First-principles data

- Hf(N(CH3)2)4 + SiHCl3 → Hf(N(CH3)2)3(SiCl3) + HN(CH3)2 (silylation, gas phase): transition-state theory with Eckart tunneling on PBE0-D3(BJ)//ωB97X-D3(BJ) (remark: not checked against measurements) decadic logarithm of the reaction rate constant in cm³ per molecule per second at 100 °C in the high-pressure limit -19.6, decadic logarithm of the reaction rate constant in cm³ per molecule per second at 200 °C in the high-pressure limit -18.7, decadic logarithm of the reaction rate constant in cm³ per molecule per second at 300 °C in the high-pressure limit -18.0, decadic logarithm of the reaction rate constant in cm³ per molecule per second at 400 °C in the high-pressure limit -17.6
- gas-phase protolysis TaH3Cp2 + HI → TaH2Cp2I + H2: transition-state theory with Eckart tunneling on ωB97M-V//ωB97X-D3(BJ) (remark: this method missed its lab check on rates) decadic logarithm of the reaction rate constant in cm³ per molecule per second at 100 °C in the high-pressure limit -19.4, decadic logarithm of the reaction rate constant in cm³ per molecule per second at 200 °C in the high-pressure limit -18.0, decadic logarithm of the reaction rate constant in cm³ per molecule per second at 300 °C in the high-pressure limit -17.0, decadic logarithm of the reaction rate constant in cm³ per molecule per second at 400 °C in the high-pressure limit -16.2